DFT results

| formula | symmetry | case | theory | remark | total magnetic moment in charge state +1 [Bohr magnetons] |
|---|---|---|---|---|---|
| monoclinic hafnium oxide | P2$_1$/c | calcium-lutetium pair (Ca$_{\mathrm{Hf}}$–Lu$_{\mathrm{Hf}}$) | HSE06 | the host may rearrange around Ca_Hf–Lu_Hf(+1) | 2 |